Computed values

Task: estimate the PET-OMAD-S (machine-learned potential) result for ordered BaLaAs0.5P0.5 (Imma, #74).
Answer: lowest optical phonon at the zone centre (negative if imaginary) 53.95 cm⁻¹

Task: estimate the DFT (PBEsol) result for ordered Hf1.5Ti2.5In (C2, #5).
Answer: volume 19 Å³/atom

Q: What does WC give for Sc3SiTe2 (Immm, #71) (remark: doubtful: it includes the strain energy of another functional's geometry)?
A: The formation energy is -1.1 eV/atom.

Q: What does AM05 give for NiAuAg2 (R3m, #160)?
A: The density of states within about 0.2 eV of the Fermi level is 0.689 states/eV per atom, the mean Fermi velocity is 4.584 10⁵ m/s, the spin polarisation near the Fermi level is -39.16 % and the largest spin moment on one atom is 0.336 μB.